{"formula": "Cs2Hg6S7", "sg": "P42nm", "xc": "r2SCAN+rVV10", "density [g cm⁻³]": 6.87, "decomposition energy ΔE_d (compound minus competing phases) [meV atom⁻¹]": 5, "cohesive energy [eV/atom]": 2.38, "measured": "density 6.94 g/cm³ (tetragonal)"}
{"formula": "Sr2AuSb", "sg": "Fm-3m", "xc": "r2SCAN+rVV10", "density [g cm⁻³]": 6.82, "decomposition energy ΔE_d (compound minus competing phases) [meV atom⁻¹]": 16, "cohesive energy [eV/atom]": 3.68}
{"formula": "GdV6Ge6", "sg": "P6/mmm", "xc": "DFT-r2SCAN", "density [g cm⁻³]": 7.46, "decomposition energy ΔE_d (compound minus competing phases) [meV atom⁻¹]": 13, "cohesive energy [eV/atom]": 4.71, "total DOS at the Fermi energy [per eV per atom]": 0.29}
{"formula": "CaPd4P2", "sg": "P42/mnm", "xc": "DFT-r2SCAN", "density [g cm⁻³]": 7.80, "decomposition energy ΔE_d (compound minus competing phases) [meV atom⁻¹]": 36, "cohesive energy [eV/atom]": 4.39, "total DOS at the Fermi energy [per eV per atom]": 0.53}
{"formula": "NdSb3Se6", "sg": "P21/m", "xc": "r2SCAN+rVV10", "density [g cm⁻³]": 5.75, "decomposition energy ΔE_d (compound minus competing phases) [meV atom⁻¹]": 6}
{"formula": "Ca3Y2Si3O12", "sg": "Pnma", "xc": "DFT-r2SCAN", "density [g cm⁻³]": 3.76, "decomposition energy ΔE_d (compound minus competing phases) [meV atom⁻¹]": -2, "cohesive energy [eV/atom]": 6.59}
{"formula": "Na2Zn3", "sg": "Immm", "xc": "DFT-r2SCAN", "density [g cm⁻³]": 3.76, "decomposition energy ΔE_d (compound minus competing phases) [meV atom⁻¹]": 47, "cohesive energy [eV/atom]": 1.34, "total DOS at the Fermi energy [per eV per atom]": 0.29}
{"formula": "Mn3WO6", "sg": "R3", "xc": "r2SCAN+U+rVV10", "density [g cm⁻³]": 6.48, "decomposition energy ΔE_d (compound minus competing phases) [meV atom⁻¹]": 11}